Relaxed structures from a DFT study of Ga on As's site in GaAs (F-43m)

They can include metastable forms and reference structures, such as a clean host or a free molecule. Learned potentials proposed many of the starting structures, and made any amorphous part.

A periodic cell (As127Ga129, net moment 2 μB), relaxed in r2SCAN:
256
Lattice="-11.3357 11.3357 11.3357 11.3357 -11.3357 11.3357 11.3357 11.3357 -11.3357" pbc="T T T"
Ga 11.336 8.5 -8.501
Ga 8.501 11.334 -8.502
As 9.918 9.916 -7.086
As 7.087 12.754 -7.086
Ga 8.499 8.498 -5.672
Ga 5.67 11.338 -5.669
Ga 11.336 11.333 -5.669
As 9.916 7.074 -4.261
As 7.083 9.916 -4.256
As 12.753 9.915 -4.254
As 4.248 7.086 -4.249
Ga 11.336 8.485 -2.85
Ga 11.336 2.834 -2.835
Ga 17.003 2.833 -2.827
Ga 2.834 5.669 -2.827
Ga 8.499 5.664 -2.838
Ga 14.171 5.667 -2.835
Ga 5.667 8.5 -2.835
Ga 2.836 11.341 -2.832
Ga 8.501 11.329 -2.841
Ga 5.668 14.168 -2.839
As 1.417 1.418 -1.417
As 7.082 1.418 -1.419
As 12.754 1.418 -1.418
As 18.425 1.418 -1.416
As 9.918 4.25 -1.419
As 4.253 4.25 -1.412
As 15.587 4.254 -1.414
As 1.42 7.091 -1.41
As 7.083 7.08 -1.42
As 12.753 7.082 -1.42
As 4.25 9.918 -1.417
As 9.916 9.893 -1.443
As 7.081 12.747 -1.427
As 1.417 12.756 -1.413
As 4.25 15.583 -1.421
As 1.419 18.419 -1.415
Ga 0.002 0.001 0
Ga 5.668 0.001 -0.001
Ga 11.338 0 0.001
Ga 17.004 -0.001 0.001
Ga 2.835 2.834 0
Ga 8.501 2.834 -0.002
Ga 14.17 2.833 0.001
Ga 0.001 5.671 0.001
Ga 5.67 5.666 0.002
Ga 11.336 5.666 -0.002
Ga 2.836 8.503 0.005
Ga 8.501 8.495 -0.006
Ga 14.171 8.497 -0.001
Ga 5.668 11.332 -0.003
Ga 11.338 11.298 -0.037
Ga 0 11.352 0.017
Ga 2.835 14.17 0.001
Ga 8.506 14.151 -0.011
Ga 0 17.003 0.002
As 1.419 -1.419 1.418
As 7.09 -1.417 1.419
As 12.753 -1.417 1.418
As 18.418 -1.42 1.418
As -1.417 1.415 1.418
As 4.252 1.416 1.418
As 9.919 1.418 1.415
As 15.588 1.418 1.417
As 1.417 4.25 1.417
As 7.087 4.25 1.419
As 12.753 4.252 1.417
As -1.417 7.087 1.419
As 4.251 7.082 1.418
As 9.919 7.083 1.415
As 1.417 9.922 1.42
As 7.081 9.908 1.411
As 12.754 9.913 1.411
As 9.922 12.697 1.362
As -1.42 12.763 1.428
As 4.251 12.75 1.415
As 1.419 15.588 1.419
As 7.087 15.574 1.407
As -1.417 18.419 1.418
Ga 5.669 -2.828 2.834
Ga 11.348 -2.837 2.849
Ga 2.834 0.001 2.833
Ga 8.507 0 2.838
Ga 14.17 0 2.834
Ga 0.001 2.833 2.833
Ga 5.669 2.834 2.835
Ga 11.336 2.833 2.833
Ga 17.005 2.835 2.834
Ga -2.832 5.668 2.834
Ga 2.833 5.666 2.834
Ga 8.504 5.668 2.834
Ga 14.169 5.668 2.835
Ga 0 8.504 2.835
Ga 5.668 8.496 2.832
Ga 11.337 8.501 2.831
Ga -2.837 11.339 2.838
Ga 2.835 11.337 2.835
Ga 8.506 11.325 2.816
Ga 0 14.174 2.839
Ga 5.668 14.166 2.832
Ga 2.837 17.002 2.835
As 4.25 9.914 4.248
As 9.92 9.918 4.248
As 7.085 12.741 4.24
As 1.419 18.419 4.25
As 7.092 -4.246 4.262
As 12.747 -4.249 4.278
As 4.251 -1.414 4.254
As 9.921 -1.417 4.255
As 15.59 -1.411 4.251
As 1.417 1.416 4.252
As 7.087 1.418 4.251
As 12.752 1.417 4.25
As -1.415 4.251 4.251
As 4.251 4.251 4.251
As 9.921 4.251 4.251
As 15.587 4.251 4.251
As -4.249 7.084 4.252
As 1.417 7.084 4.25
As 7.087 7.084 4.251
As 12.752 7.084 4.252
As -1.418 9.921 4.252
As 1.419 12.754 4.252
As -1.42 15.587 4.251
As 4.256 15.586 4.251
Ga 5.671 -5.667 5.67
Ga 11.257 -5.64 5.693
Ga 2.835 -2.836 5.667
Ga 8.51 -2.827 5.687
Ga 14.171 -2.827 5.669
Ga 5.669 0.004 5.67
Ga 11.337 0 5.671
Ga -2.832 2.834 5.668
Ga 2.834 2.835 5.668
Ga 8.504 2.834 5.668
Ga 14.169 2.834 5.666
Ga -5.667 5.667 5.667
Ga 0 5.668 5.668
Ga 5.669 5.667 5.667
Ga 11.336 5.668 5.669
Ga -2.835 8.504 5.668
Ga 2.833 8.5 5.669
Ga 8.507 8.501 5.665
Ga 0 11.337 5.667
Ga 5.665 11.326 5.669
Ga 8.481 14.147 5.682
Ga -2.839 14.17 5.668
Ga 2.837 14.17 5.667
Ga 0 16.999 5.663
As 7.09 -7.076 7.092
As 12.746 -7.058 7.086
As 4.253 -4.25 7.086
As 9.927 -4.197 7.139
As 7.082 -1.409 7.09
As 12.755 -1.41 7.092
As -1.416 1.415 7.083
As 4.251 1.419 7.084
As 9.919 1.419 7.087
As 15.586 1.418 7.082
As 12.752 4.25 7.085
As -4.249 4.251 7.084
As 1.417 4.251 7.084
As 7.087 4.252 7.084
As -7.084 7.084 7.085
As -1.417 7.086 7.084
As 4.252 7.085 7.084
As 9.919 7.084 7.087
As -4.254 9.921 7.084
As 1.419 9.92 7.084
As 7.089 9.917 7.084
As -1.417 12.754 7.084
As 4.257 12.754 7.083
As -4.257 15.585 7.083
As 1.419 15.585 7.083
Ga 11.347 -8.487 8.497
Ga 8.509 -5.65 8.509
Ga 5.669 -2.831 8.505
Ga 11.338 -2.797 8.539
Ga 2.836 -0.002 8.497
Ga 8.501 0.006 8.508
Ga 0.001 2.831 8.501
Ga 5.669 2.835 8.501
Ga 11.335 2.835 8.504
Ga -2.829 5.665 8.501
Ga 2.835 5.668 8.501
Ga 8.501 5.667 8.504
Ga 14.169 5.669 8.5
Ga -5.668 8.503 8.501
Ga 0.002 8.501 8.501
Ga 5.668 8.5 8.503
Ga 11.338 8.501 8.501
Ga -2.837 11.338 8.5
Ga 2.836 11.336 8.502
Ga 8.502 11.331 8.506
Ga -5.676 14.169 8.498
As 9.921 -7.081 9.919
As 7.082 -4.246 9.927
As 4.25 -1.416 9.919
As 9.916 -1.391 9.945
As 1.419 1.411 9.913
As 7.082 1.421 9.922
As -1.415 4.248 9.918
As 4.252 4.251 9.915
As 9.918 4.252 9.921
As -4.246 7.083 9.918
As 1.417 7.084 9.918
As 7.082 7.083 9.922
As -7.084 9.919 9.919
As -1.413 9.922 9.915
As 4.252 9.918 9.919
As 9.922 9.915 9.922
Ga 8.507 -8.499 11.336
Ga 5.669 -5.666 11.34
Ga 8.501 -2.828 11.342
Ga 5.666 0.001 11.337
Ga 2.832 2.833 11.331
Ga 8.499 2.838 11.34
Ga -5.67 5.668 11.327
Ga 0.011 5.655 11.338
Ga 5.66 5.668 11.34
Ga -8.499 8.501 11.336
Ga -2.834 8.506 11.332
Ga 2.832 8.5 11.338
Ga 8.499 8.5 11.338
As 7.087 -7.085 12.753
As 4.251 -4.252 12.755
As 7.082 -1.414 12.757
As 4.247 1.416 12.752
As 1.407 4.227 12.755
As 7.079 4.252 12.755
As -7.078 7.082 12.755
As -1.403 7.087 12.751
As 4.237 7.078 12.759
Ga -0.086 2.808 14.14
Ga -2.853 5.683 14.145
Ga 5.669 -2.835 14.171
Ga 2.831 -0.003 14.169
Ga 5.658 2.836 14.172
Ga 2.805 5.662 14.178
Ga 8.497 5.667 14.17
Ga 5.66 8.498 14.169
As 4.251 -1.42 15.587
As 1.405 1.421 15.563
As 7.079 1.419 15.588
Ga -1.358 4.254 15.593
As 4.239 4.251 15.587
As 7.079 7.083 15.586
Ga 2.834 -2.834 17.004
Ga 0.01 0.004 16.991
Ga 5.659 0.004 17.004
Ga 2.804 2.843 16.998
Ga 5.658 5.666 17.002
As 1.417 -1.417 18.42
As -1.405 1.415 18.423
As 4.237 1.424 18.414
Ga 2.832 0.002 19.835

A periodic cell (As127Ga129, net moment 2 μB), relaxed in HSE06:
256
Lattice="-11.3671 11.3671 11.3671 11.3671 -11.3671 11.3671 11.3671 11.3671 -11.3671" pbc="T T T"
Ga 11.367 8.524 -8.525
Ga 8.524 11.365 -8.525
As 12.789 7.103 -7.105
As 9.945 9.944 -7.105
As 7.107 12.79 -7.105
Ga 8.522 8.522 -5.688
Ga 5.686 11.37 -5.685
Ga 11.367 11.365 -5.685
As 12.789 4.262 -4.264
As 4.26 7.107 -4.26
As 9.943 7.094 -4.273
As 7.102 9.943 -4.267
As 12.788 9.943 -4.266
Ga 11.367 8.509 -2.858
Ga 11.367 2.842 -2.843
Ga 17.048 2.841 -2.833
Ga 2.845 5.685 -2.834
Ga 8.522 5.679 -2.845
Ga 14.209 5.682 -2.843
Ga 5.683 8.524 -2.843
Ga 2.843 11.372 -2.84
Ga 8.525 11.361 -2.849
Ga 5.683 14.208 -2.848
As 1.42 1.422 -1.42
As 7.101 1.422 -1.424
As 12.789 1.422 -1.422
As 18.475 1.422 -1.42
As 4.266 4.262 -1.414
As 9.945 4.262 -1.423
As 15.629 4.266 -1.417
As 1.424 7.111 -1.413
As 7.102 7.1 -1.423
As 12.788 7.101 -1.424
As 4.261 9.946 -1.421
As 9.943 9.92 -1.446
As 1.421 12.792 -1.417
As 7.099 12.782 -1.432
As 4.26 15.627 -1.426
As 1.422 18.471 -1.419
Ga 0.002 0.001 0.001
Ga 5.683 0.001 -0.001
Ga 11.369 0 0.001
Ga 17.05 -0.001 0.001
Ga 2.842 2.841 0.001
Ga 8.524 2.841 -0.002
Ga 14.208 2.841 0.002
Ga 0.001 5.687 0.002
Ga 5.686 5.682 0.003
Ga 11.367 5.682 -0.002
Ga 2.843 8.527 0.006
Ga 8.525 8.518 -0.006
Ga 14.21 8.52 -0.001
Ga 11.372 11.328 -0.038
Ga 0 11.384 0.017
Ga 5.683 11.364 -0.003
Ga 2.842 14.21 0.001
Ga 8.53 14.191 -0.014
Ga -0.001 17.051 0.001
Ga 5.679 17.052 -0.01
As 1.422 -1.422 1.422
As 7.108 -1.42 1.422
As 12.787 -1.42 1.422
As 18.468 -1.424 1.422
As -1.421 1.419 1.422
As 4.263 1.42 1.422
As 9.946 1.422 1.419
As 15.631 1.422 1.421
As 1.42 4.262 1.421
As 7.107 4.262 1.423
As 12.787 4.263 1.421
As -1.421 7.106 1.423
As 4.262 7.101 1.423
As 9.946 7.102 1.419
As 1.421 9.95 1.425
As 7.099 9.935 1.415
As 12.79 9.94 1.416
As 9.944 12.728 1.361
As -1.425 12.799 1.432
As 4.262 12.786 1.419
As 1.422 15.631 1.422
As 7.101 15.614 1.407
As -1.422 18.47 1.423
Ga 5.681 -2.833 2.841
Ga 2.841 0.002 2.841
Ga 8.529 0.001 2.845
Ga 14.209 0 2.842
Ga 0 2.841 2.841
Ga 5.684 2.842 2.843
Ga 11.367 2.841 2.841
Ga 17.051 2.842 2.842
Ga -2.84 5.684 2.842
Ga 2.84 5.682 2.842
Ga 8.527 5.683 2.842
Ga 14.208 5.683 2.844
Ga -0.001 8.528 2.844
Ga 5.683 8.519 2.841
Ga 11.368 8.523 2.838
Ga -2.845 11.371 2.846
Ga 2.842 11.368 2.843
Ga 8.53 11.352 2.824
Ga 0 14.214 2.847
Ga 5.679 14.207 2.84
Ga 2.843 17.051 2.842
Ga 11.38 -2.843 2.858
As 7.101 12.774 4.247
As 7.106 -4.252 4.277
As 12.783 -4.259 4.29
As 4.261 -1.417 4.266
As 9.948 -1.418 4.266
As 15.633 -1.415 4.263
As 1.42 1.421 4.263
As 7.106 1.422 4.263
As 12.787 1.421 4.262
As -1.42 4.263 4.263
As 4.263 4.263 4.263
As 9.947 4.263 4.263
As 15.63 4.263 4.263
As -4.261 7.103 4.264
As 1.42 7.104 4.262
As 7.106 7.103 4.263
As 12.787 7.104 4.264
As -1.422 9.948 4.264
As 4.26 9.941 4.26
As 9.947 9.944 4.26
As 1.422 12.789 4.264
As -1.424 15.63 4.263
As 4.264 15.63 4.263
Ga 5.681 -5.683 5.684
Ga 17.041 -5.685 5.683
Ga 11.298 -5.642 5.726
Ga 2.842 -2.843 5.683
Ga 8.533 -2.83 5.702
Ga 14.212 -2.834 5.685
Ga 5.683 0.005 5.685
Ga 11.369 0.002 5.688
Ga -2.84 2.842 5.683
Ga 2.841 2.843 5.683
Ga 8.527 2.842 5.684
Ga 14.208 2.842 5.682
Ga -5.683 5.683 5.683
Ga 0 5.684 5.684
Ga 5.684 5.683 5.683
Ga 11.367 5.684 5.684
Ga -2.844 8.527 5.684
Ga 2.84 8.523 5.685
Ga 8.529 8.524 5.682
Ga -0.001 11.368 5.684
Ga 5.679 11.356 5.685
Ga -2.847 14.209 5.684
Ga 2.843 14.209 5.684
Ga 8.484 14.164 5.722
Ga 0 17.046 5.679
As 7.106 -7.09 7.115
As 12.783 -7.078 7.108
As 4.263 -4.261 7.106
As 7.1 -1.412 7.11
As 12.791 -1.414 7.111
As -1.421 1.419 7.102
As 4.262 1.424 7.103
As 9.946 1.423 7.107
As 15.629 1.422 7.101
As -4.261 4.263 7.103
As 1.42 4.264 7.104
As 7.106 4.264 7.103
As 12.787 4.262 7.104
As -7.104 7.103 7.105
As -1.421 7.106 7.104
As 4.263 7.105 7.104
As 9.946 7.104 7.107
As -4.266 9.949 7.104
As 1.422 9.947 7.104
As 7.108 9.945 7.104
As -1.422 12.789 7.103
As 4.268 12.789 7.103
As -4.269 15.628 7.103
As 9.948 -4.203 7.164
Ga 11.38 -8.509 8.525
Ga 8.533 -5.665 8.538
Ga 5.684 -2.839 8.528
Ga 2.843 -0.002 8.521
Ga 8.525 0.007 8.531
Ga 0.001 2.838 8.524
Ga 5.685 2.843 8.524
Ga 11.366 2.843 8.528
Ga -2.839 5.681 8.524
Ga 2.842 5.684 8.525
Ga 8.524 5.684 8.528
Ga 14.207 5.684 8.523
Ga -5.684 8.527 8.525
Ga 0.002 8.524 8.525
Ga 5.683 8.524 8.527
Ga 11.369 8.525 8.525
Ga -2.845 11.369 8.523
Ga 2.843 11.367 8.526
Ga 8.525 11.361 8.531
Ga -5.692 14.208 8.522
Ga 11.372 -2.803 8.565
As 9.948 -7.101 9.949
As 4.261 -1.42 9.947
As 1.423 1.415 9.94
As 7.102 1.425 9.949
As -1.42 4.26 9.944
As 4.264 4.263 9.942
As 9.945 4.264 9.949
As -4.259 7.104 9.945
As 1.42 7.104 9.946
As 7.101 7.103 9.949
As -7.105 9.947 9.946
As 4.262 9.946 9.947
As -1.418 9.95 9.943
As 7.1 -4.258 9.956
As 9.943 -1.395 9.973
As 9.949 9.942 9.95
Ga 8.529 -8.523 11.369
Ga 5.683 -5.682 11.373
Ga 8.525 -2.836 11.374
Ga 5.682 0.001 11.369
Ga 2.842 2.841 11.362
Ga 8.522 2.846 11.371
Ga 0.011 5.669 11.368
Ga 5.675 5.684 11.371
Ga -8.524 8.526 11.367
Ga -2.842 8.531 11.362
Ga 2.84 8.523 11.37
Ga 8.522 8.523 11.37
As 7.106 -7.105 12.789
As 4.262 -4.264 12.791
As 7.102 -1.418 12.793
As 4.259 1.42 12.787
As 1.412 4.239 12.789
As 7.098 4.264 12.79
As -7.099 7.103 12.789
As -1.403 7.11 12.783
As 4.248 7.097 12.795
Ga 5.685 -2.844 14.211
Ga 2.842 -0.005 14.208
Ga -0.074 2.797 14.165
Ga 5.674 2.843 14.211
Ga -2.883 5.721 14.164
Ga 2.813 5.677 14.219
Ga 8.52 5.683 14.209
Ga 5.675 8.522 14.208
As 4.264 -1.425 15.63
As 1.412 1.422 15.606
As 7.098 1.423 15.631
Ga -1.344 4.267 15.634
As 4.252 4.263 15.63
As 7.098 7.103 15.629
Ga 0.011 0 17.036
Ga 2.813 2.851 17.044
Ga 2.842 -2.842 17.051
Ga 5.675 0.004 17.052
As 1.42 -1.422 18.471
As -1.403 1.415 18.478
As 4.248 1.428 18.465
Ga 2.84 0.002 19.89

A periodic cell (As127Ga129), relaxed in HSE06:
256
Lattice="-11.3671 11.3671 11.3671 11.3671 -11.3671 11.3671 11.3671 11.3671 -11.3671" pbc="T T T"
As 9.943 12.784 -9.943
Ga 11.369 8.526 -8.526
Ga 8.527 11.366 -8.523
As 7.108 7.104 -7.104
As 12.787 7.103 -7.103
As 9.949 9.946 -7.104
As 7.105 12.79 -7.104
Ga 11.364 5.682 -5.682
Ga 17.043 5.679 -5.679
Ga 8.529 8.527 -5.684
Ga 5.691 11.372 -5.68
As 7.097 4.263 -4.263
As 12.784 4.26 -4.26
As 18.458 4.256 -4.256
As 9.944 7.102 -4.262
As 15.626 7.103 -4.263
As 7.126 9.966 -4.263
As 4.265 12.791 -4.261
As 4.308 7.142 -4.244
Ga 5.652 2.852 -2.851
Ga 11.361 2.839 -2.839
Ga 17.042 2.83 -2.83
Ga 8.519 5.682 -2.843
Ga 14.206 5.677 -2.843
Ga 11.365 8.523 -2.845
Ga 5.716 8.555 -2.838
Ga 2.853 11.374 -2.83
Ga 8.539 11.38 -2.843
Ga 5.686 14.212 -2.841
Ga 2.844 17.056 -2.839
As 7.089 1.429 -1.429
As 12.786 1.418 -1.418
As 18.465 1.413 -1.412
As 4.244 4.296 -1.439
As 9.941 4.26 -1.421
As 15.626 4.261 -1.418
As 1.439 7.142 -1.374
As 7.107 7.107 -1.417
As 12.784 7.095 -1.428
As 9.946 9.945 -1.423
As 4.27 9.952 -1.412
As 1.422 12.791 -1.418
As 7.107 12.791 -1.422
As 4.265 15.631 -1.418
As 1.423 18.476 -1.421
Ga 0.003 0.005 -0.005
Ga 5.677 0.006 -0.005
Ga 11.361 -0.001 0.001
Ga 17.045 -0.004 0.004
Ga 8.515 2.84 -0.004
Ga 14.205 2.841 0.003
Ga 19.862 2.838 0.033
Ga 2.832 2.852 -0.031
Ga 5.679 5.68 -0.004
Ga 11.363 5.68 -0.001
Ga 17.045 5.68 0.008
Ga 8.527 8.523 0.001
Ga 14.207 8.511 -0.012
Ga 2.845 8.555 0.033
Ga 0.003 11.372 0.008
Ga 5.687 11.372 0.004
Ga 11.37 11.359 -0.005
Ga 2.842 14.212 0.003
Ga 0.003 17.054 -0.002
As 1.42 -1.421 1.421
As 7.102 -1.42 1.42
As 12.796 -1.421 1.421
As 18.472 -1.422 1.422
As 4.254 1.429 1.407
As 9.943 1.42 1.421
As 15.626 1.422 1.424
As 1.42 4.263 1.414
As 7.104 4.263 1.422
As 12.785 4.263 1.422
As 18.451 4.264 1.444
As -1.421 7.104 1.426
As 4.266 7.107 1.425
As 9.946 7.101 1.422
As 15.627 7.104 1.422
As 7.105 9.945 1.422
As 12.786 9.924 1.401
As 1.419 9.966 1.444
As -1.421 12.79 1.422
As 4.261 12.791 1.424
As 9.942 12.781 1.414
As 1.42 15.632 1.422
As 7.103 15.621 1.42
As -1.418 18.471 1.422
Ga 5.684 -2.84 2.84
Ga 11.367 -2.834 2.834
Ga 17.057 -2.844 2.844
Ga 2.843 0.004 2.833
Ga 8.523 -0.001 2.84
Ga 14.211 0.005 2.847
Ga 0.001 2.843 2.836
Ga 5.679 2.84 2.833
Ga 11.364 2.843 2.842
Ga -2.844 5.684 2.846
Ga 2.84 5.682 2.836
Ga 8.525 5.682 2.842
Ga 14.205 5.685 2.844
Ga -0.001 8.527 2.846
Ga 5.684 8.523 2.844
Ga 11.366 8.521 2.84
Ga -2.84 11.366 2.844
Ga 8.526 11.36 2.844
Ga -0.002 14.212 2.844
Ga 5.678 14.206 2.847
Ga -2.838 17.051 2.84
Ga 2.84 17.053 2.842
Ga 17.037 2.843 2.857
Ga 2.84 11.38 2.857
As 7.107 -4.27 4.27
As 12.853 -4.259 4.259
As 4.263 -1.421 4.26
As 9.953 -1.425 4.27
As 15.636 -1.414 4.26
As 1.423 1.421 4.258
As 7.104 1.42 4.26
As 12.787 1.424 4.264
As -1.42 4.262 4.261
As 4.262 4.26 4.258
As 9.947 4.263 4.264
As 15.621 4.266 4.272
As -4.263 7.104 4.266
As 1.421 7.102 4.261
As 7.104 7.101 4.263
As 12.788 7.106 4.265
As -1.421 9.946 4.266
As 4.259 9.945 4.263
As 9.946 9.942 4.263
As -4.26 12.784 4.261
As 1.417 12.796 4.272
As 7.097 12.781 4.259
As -1.423 15.629 4.265
As 4.259 15.63 4.264
Ga 11.147 -5.464 5.464
Ga 17.046 -5.68 5.681
Ga 2.84 -2.842 5.681
Ga 8.516 -2.834 5.684
Ga 14.249 -2.818 5.723
Ga 0.003 0.002 5.68
Ga 5.684 -0.001 5.678
Ga 11.371 0.007 5.688
Ga -2.84 2.845 5.683
Ga 2.844 2.839 5.678
Ga 8.524 2.843 5.681
Ga 14.206 2.844 5.69
Ga -5.686 5.687 5.687
Ga 0.001 5.682 5.681
Ga 5.681 5.68 5.68
Ga 11.368 5.686 5.685
Ga -2.843 8.526 5.686
Ga 2.838 8.523 5.683
Ga 8.523 8.521 5.683
Ga -5.689 11.372 5.688
Ga -0.004 11.369 5.687
Ga 5.678 11.359 5.687
Ga -2.849 14.21 5.685
Ga 2.839 14.211 5.69
Ga 8.501 14.168 5.723
As 1.42 -1.422 7.103
As 7.103 -1.421 7.113
As 12.794 -1.409 7.111
As -1.413 1.429 7.101
As 4.265 1.418 7.103
As 9.947 1.424 7.104
As -4.262 4.265 7.104
As 1.423 4.26 7.101
As 7.105 4.263 7.103
As 12.79 4.266 7.107
As -7.105 7.109 7.107
As -1.42 7.103 7.104
As 4.254 7.095 7.101
As 9.948 7.106 7.105
As -4.263 9.946 7.105
As 1.418 9.945 7.104
As 7.084 9.924 7.104
As 9.907 12.741 7.122
As -1.426 12.788 7.107
As 4.259 12.785 7.106
As 9.941 -4.259 7.171
Ga 12.945 -7.262 7.262
Ga 11.284 -8.487 8.488
Ga 14.171 -5.603 8.489
Ga 5.678 -2.847 8.528
Ga 2.842 -0.003 8.522
Ga 8.53 0.005 8.528
Ga 0.006 2.844 8.523
Ga 5.686 2.841 8.522
Ga 11.373 2.844 8.524
Ga -2.843 5.686 8.524
Ga 2.839 5.677 8.523
Ga 8.527 5.685 8.522
Ga -5.688 8.535 8.527
Ga -0.003 8.526 8.524
Ga 5.67 8.511 8.524
Ga 11.368 8.532 8.524
Ga 8.495 11.334 8.53
Ga -2.852 11.371 8.527
Ga 2.838 11.364 8.526
Ga 8.501 -5.723 8.566
Ga 11.406 -2.818 8.566
As 12.754 -9.927 9.927
As 4.261 -1.424 9.944
As 1.422 1.418 9.943
As 7.107 1.422 9.944
As -1.42 4.263 9.943
As 4.265 4.261 9.943
As 9.955 4.266 9.939
As -4.263 7.107 9.947
As 1.42 7.103 9.943
As 7.105 7.104 9.944
As -1.424 9.946 9.947
As 4.259 9.943 9.946
As -7.114 9.961 9.938
As 9.907 -7.122 9.993
As 7.097 -4.259 9.953
As 9.942 -1.414 9.953
As 9.943 9.943 9.95
Ga 11.364 -5.681 11.363
Ga 8.526 -2.844 11.375
Ga 5.687 -0.004 11.362
Ga -2.838 2.839 11.362
Ga 2.853 2.83 11.36
Ga 8.54 2.843 11.355
Ga -5.683 5.689 11.368
Ga 0.004 5.679 11.36
Ga 5.691 5.68 11.362
Ga -8.524 8.535 11.363
Ga -2.844 8.527 11.369
Ga 2.844 8.52 11.362
Ga 8.527 8.523 11.369
As 7.105 -1.422 12.789
As 4.27 1.412 12.783
As 1.427 4.256 12.776
As 7.126 4.264 12.768
As -7.104 7.107 12.788
As -1.414 7.097 12.792
As 4.269 7.108 12.781
Ga 5.684 -2.844 14.211
Ga 2.845 -0.033 14.18
Ga 0.038 2.801 14.185
Ga 5.716 2.838 14.179
Ga 2.882 5.645 14.185
Ga -2.851 5.683 14.2
As 4.266 -1.424 15.628
As 1.438 1.374 15.592
As -1.426 4.197 15.625
As 4.309 4.245 15.592
Ga -0.004 0.004 17.048
Ga 2.803 2.88 16.969
Ga 2.84 -2.836 17.052
As 4.243 1.44 18.439
As 1.42 -1.414 18.471
Ga 2.831 0.031 19.883
